rock-salt PbSe in Fm-3m, Er on Pb's site by HSE06 hybrid DFT → distance from the Er atom to its nearest neighbour, Se (charge +1) 2.89 Å, displacement of the Er atom from the lattice site (charge +1) 0.00 Å